amorphous Ge10S74Te11Se5 was studied in r2SCAN with HSE06's shift (remark: a learned potential made the glass), where its refractive index at 1550 nm equals 2.367.
amorphous Ge–Sb–Se (49 at.% Ge, 12 at.% Sb and 39 at.% Se) was studied in r2SCAN with HSE06's shift (remark: a learned potential made the glass), where its refractive index at 1550 nm equals 4.124.
amorphous Ge–Sb–S (50 at.% Ge, 19 at.% Sb and 31 at.% S) was studied in r2SCAN with HSE06's shift (remark: a learned potential made the glass), where its refractive index at 1550 nm equals 4.259.
Within r2SCAN with HSE06's shift, amorphous Sb–Te–Se (5 at.% Sb, 8 at.% Te and 87 at.% Se) (remark: a learned potential made the glass) is found to have a refractive index at 1550 nm of 3.248.
Within r2SCAN with HSE06's shift, amorphous Ge–Se–S (38 at.% Ge, 29 at.% Se and 33 at.% S) (remark: a learned potential made the glass) is found to have a refractive index at 1550 nm of 2.471.
Within r2SCAN with HSE06's shift, amorphous Ge–Te–Se–S (44 at.% Ge, 18 at.% Te, 7 at.% Se and 31 at.% S) (remark: a learned potential made the glass) is found to have a refractive index at 1550 nm of 3.346.
amorphous Ge–Te–Se (27 at.% Ge, 28 at.% Te and 45 at.% Se) was studied in r2SCAN with HSE06's shift (remark: a learned potential made the glass), where its refractive index at 1550 nm equals 2.887.
Within r2SCAN with HSE06's shift, amorphous Ge27As19Se54 (remark: a learned potential made the glass) is found to have a refractive index at 1550 nm of 2.819.
amorphous Ge–Sb–Se (29 at.% Ge, 38 at.% Sb and 33 at.% Se) was studied in r2SCAN with HSE06's shift (remark: a learned potential made the glass), where its refractive index at 1550 nm equals 4.534.
amorphous As–Te–Se (39 at.% As, 33 at.% Te and 28 at.% Se) was studied in r2SCAN with HSE06's shift (remark: a learned potential made the glass), where its refractive index at 1550 nm equals 3.673.
Within r2SCAN with HSE06's shift, amorphous AsSe (atomic ratio As:Se = 10:90) (remark: a learned potential made the glass) is found to have a refractive index at 1550 nm of 2.677.
amorphous As–Te–Se (30 at.% As, 25 at.% Te and 45 at.% Se) was studied in r2SCAN with HSE06's shift (remark: a learned potential made the glass), where its refractive index at 1550 nm equals 3.336.
amorphous Ge24Se60S16 was studied in r2SCAN with HSE06's shift (remark: a learned potential made the glass), where its refractive index at 1550 nm equals 2.347.
amorphous Ge–Si–Te (11 at.% Ge, 23 at.% Si and 66 at.% Te) was studied in r2SCAN with HSE06's shift (remark: a learned potential made the glass), where its refractive index at 1550 nm equals 3.375.
Within r2SCAN with HSE06's shift, amorphous Ge–As–Se–S (23 at.% Ge, 28 at.% As, 32 at.% Se and 17 at.% S) (remark: a learned potential made the glass) is found to have a refractive index at 1550 nm of 2.794.
amorphous Ge28Sb16Te56 was studied in r2SCAN with HSE06's shift (remark: a learned potential made the glass), where its refractive index at 1550 nm equals 4.954.
Within r2SCAN with HSE06's shift, amorphous Sn–Ge–Te–Se (13 at.% Sn, 41 at.% Ge, 19 at.% Te and 27 at.% Se) (remark: a learned potential made the glass) is found to have a refractive index at 1550 nm of 4.450.
amorphous Ge–Te–Se (26 at.% Ge, 9 at.% Te and 65 at.% Se) was studied in r2SCAN with HSE06's shift (remark: a learned potential made the glass), where its refractive index at 1550 nm equals 2.583.
amorphous Ge–As–Se (34 at.% Ge, 21 at.% As and 45 at.% Se) was studied in r2SCAN with HSE06's shift (remark: a learned potential made the glass), where its refractive index at 1550 nm equals 3.060.
amorphous Sn–As–Se (10 at.% Sn, 24 at.% As and 66 at.% Se) was studied in r2SCAN with HSE06's shift (remark: a learned potential made the glass), where its refractive index at 1550 nm equals 2.805.
Within r2SCAN with HSE06's shift, amorphous Si13Se68S19 (remark: a learned potential made the glass) is found to have a refractive index at 1550 nm of 2.340.
amorphous As–Se–S (13 at.% As, 56 at.% Se and 31 at.% S) was studied in r2SCAN with HSE06's shift (remark: a learned potential made the glass), where its refractive index at 1550 nm equals 2.490.
amorphous As28Sb6Te52Se14 was studied in r2SCAN with HSE06's shift (remark: a learned potential made the glass), where its refractive index at 1550 nm equals 3.881.
Within r2SCAN with HSE06's shift, amorphous Ge–Se–S (24 at.% Ge, 56 at.% Se and 20 at.% S) (remark: a learned potential made the glass) is found to have a refractive index at 1550 nm of 2.339.